Simulation summary

Within r²SCAN+rVV10, Na-doped wurtzite Zn₀.₆₇Mg₀.₃₃O with 8.33% cation substitution and compensating O vacancies on 4.17% of O sites (zero stress, one Zn₂₈Mg₁₆Na₄O₄₆ special quasirandom structure (SQS), single-domain) is found to have a clamped-ion piezoelectric constant e33 of -0.38 C/m2, an internal-strain part of the piezoelectric stress constant e33 of 1.88 C/m2 and a clamped-ion elastic constant C33 of 266 GPa.

Si,Sn-codoped polar orthorhombic HfO₂ (Pca2₁) with 6.25% Si and 6.25% Sn on the cation sites (cell and ions relaxed to zero stress, single Hf₂₈Si₂Sn₂O₆₄ SQS cell, single-domain state, 1 along the long axis, 3 along P measured from the fluorite phase) was studied in r²SCAN+rVV10 (remark: the polar phase is strongly distorted), where its clamped-ion piezoelectric constant e33 equals 0.40 C/m2, its internal-strain part of the piezoelectric stress constant e33 equals -2.77 C/m2 and its clamped-ion elastic constant C33 equals 468 GPa.

La,W-codoped polar orthorhombic ZrO₂ (Pca2₁) with 12.5% La and 6.25% W on the cation sites (cell and ions relaxed to zero stress, single Zr₂₆La₄W₂O₆₄ SQS cell, single-domain state, 1 along the long axis, 3 along P measured from the fluorite phase) was studied in r²SCAN+rVV10, where its clamped-ion piezoelectric constant e33 equals 0.59 C/m2, its internal-strain part of the piezoelectric stress constant e33 equals -2.65 C/m2 and its clamped-ion elastic constant C33 equals 406 GPa.

Within r²SCAN+rVV10, S-for-anion substituted Pca21 HfO₂, 3.12% of the anion sites (at zero stress, Hf₃₂O₆₂S₂ supercell without domain walls, tensor axes: 1 long axis, 3 along P (P = 0 in fluorite)) is found to have a clamped-ion piezoelectric constant e33 of 0.57 C/m2, an internal-strain part of the piezoelectric stress constant e33 of -2.10 C/m2 and a clamped-ion elastic constant C33 of 428 GPa.